## YSc4InN6 (space group No. 156)
rMS-RPBEl results
CBM effective mass: 0.36 m_0